Computed values

formula; space group; method; remark; magnetic moment per atom [μB/atom]
WS4; Ama2; r2SCAN+rVV10; -; 0.00
MgZn3O4; Pm-3m; r2SCAN; -; 0.00
Ru2AgGe; Amm2; r2SCAN; the magnetic order is undecided; 0.01
CoSc2ZrO6; I4/mmm; r2SCAN+U; -; 0.00
CuMgCoO3; P3m1; r2SCAN+U; -; 0.00
TiV2Mn4Ga; I4/mmm; r2SCAN; -; 0.45
ScCuZnP2; P3m1; r2SCAN; -; 0.00
Ca5Zr3Ge7TeO28; P2/m; r2SCAN; -; 0.00
NiMn2S4; Fd-3m; r2SCAN; -; 0.86
Rh2Te6O15; R-3; HSE06+D3; -; 0.00
HgGa2S2; Pnnm; r2SCAN+rVV10; -; 0.00
Sc2TaS5; P-1; r2SCAN+rVV10; -; 0.00